[HSE06 with spin-orbit coupling] Sr4Bi2O in I4/mmm: computed band gap E_g = 1.27 eV
[hybrid DFT (HSE06)] Ba2PdSe3 in Immm: computed band gap E_g = 0.00 eV
[HSE06 with spin-orbit coupling] CuAl5O8 in P4332: computed band gap E_g = 3.22 eV
[hybrid DFT (HSE06)] alpha-vanadium oxysulfate in P4/n: computed band gap E_g = 3.73 eV
[DFT (r2SCAN)] RhIrSb in Pnma: computed band gap E_g = 0.00 eV
[hybrid DFT (HSE06)] Pr2TeF4 in R-3m (remark: 4f levels left out): computed band gap E_g = 3.29 eV
[DFT (r2SCAN)] FeGaAlSe4 in I-4: computed band gap E_g = 0.63 eV
[hybrid DFT (HSE06)] BeB2O4 in I-4: computed band gap E_g = 8.76 eV
[hybrid DFT (HSE06)] KB5C in P4mm: computed band gap E_g = 1.60 eV
[hybrid DFT (HSE06)] cesium tetrahydroborate (CsBH4) in F-43m: computed band gap E_g = 6.86 eV
[r2SCAN+rVV10] hcp cadmium metal, no spin: computed band gap E_g = 0.00 eV [lab value: Cd (P63/mmc): band gap = 0 eV (a metal, no gap)]
[DFT (r2SCAN)] Fe5Al3 in Im-3m: computed band gap E_g = 0.00 eV
[hybrid DFT (HSE06)] Ag4Zn2Br7Cl in P-43m: computed band gap E_g = 2.73 eV
[hybrid DFT (HSE06)] CuZn2AlS4 in Pc: computed band gap E_g = 3.11 eV
[hybrid DFT (HSE06)] Si5As6O25 in P1: computed band gap E_g = 4.83 eV
[DFT (r2SCAN)] NbW3Mo2 in Imma: computed band gap E_g = 0.00 eV